Computed values

PET-OMAD-S (machine-learned potential) gives SrPtSi3 in I4mm a volume of 18.2 Å³ per atom.

PBEsol gives GaLiHf₂ in Fm3̄m an elastic constant C44 of 76.68 GPa, a Drude plasma energy (mean over directions) of 3.448 eV, a resistivity times mean free path, ρλ (mean over directions) of 18.06 10⁻¹⁶ Ω m² and a Poisson's ratio (Hill average) of 0.330.

N12 gives Sr₃Se₂Te in P3̄m1 a hole mass (harmonic mean over directions) of 0.438 m_e, a shear modulus (Hill average) of 25.39 GPa, a Young's modulus (Hill average) of 62.68 GPa, an elastic constant C11 of 70.87 GPa and an elastic constant C12 of 20.47 GPa.

HSEsol predicts that CsIBr₂ in R3̄m has a calculated smallest direct gap of 3.273 eV, a hole mass (harmonic mean over directions) of 1.271 m_e, a shear modulus (Hill average) of 5.36 GPa, a Young's modulus (Hill average) of 13.75 GPa, an elastic constant C11 of 19.09 GPa and an elastic constant C12 of 8.02 GPa.